Crystal; Space group; System; Theory; Remark; Result
Co₆HfZrTiSi₆; Fmm2, orthorhombic; -; HSE03; -; electronic density of states near the Fermi level (within about 0.4 eV) 0.339 states/eV per atom
Ni₃AuSn₂; P6/mmm, hexagonal; P6/mmm chemical order, 33% hetero-pairs; vdW-DF-cx; doubtful; electronic density of states near the Fermi level (within about 0.4 eV) 0.571 states/eV per atom
VWMoMn; P4/nmm, tetragonal; -; PBEsol; -; "electronic density of states near the Fermi level (within about 0.4 eV) 0.619 states/eV per atom; ΔE relative to the F4̄3m configuration 2.668 meV atom⁻¹"
WTa₃Te₈; P6̄m2, hexagonal; P = 8 GPa; SCAN; -; electronic density of states near the Fermi level (within about 0.4 eV) 0.573 states/eV per atom